Simulation summary

Crystal; Symmetry; Case; Method; Remark; Theoretical E_gap [eV]
monoclinic Pt3Si; -; -3% equibiaxial strain in (100), other strain components zero; PBEsol; -; 0.00
Cr2Fe5Ni; I4/mmm; -; r2SCAN; doubtful; 0.00
Cd2Zn3Se5; I-4m2; -; GW (G0W0@HSE06); -; 2.24
TaTi5C4; P3m1; -; HSE06; -; 0.00
CuGaOTe; P4/nmm; -; r2SCAN; -; 0.00
BaMgMnO4; I4mm; -; HSE06; -; 2.09
C6Cl2N2S4; P21/c; at 2 GPa; rVV10; -; 0.56
In3Ga2AsSb4; R3m; +1% biaxial strain in the (0001) plane, other dimensions held; PBEsol; -; 0.00
Al6PSb5; Pmmm; at 3 GPa; HSE06; -; 0.00
MgCo2Pb; P4/mmm; -; LDA; -; 0.00
Hf2AlSi2; Immm; -; SCAN; -; 0.00
Fe6GaTl; P4/mmm; -; HSE06; doubtful: it relaxed to a cell whose proportions differ from the given one's by over 8%; 0.00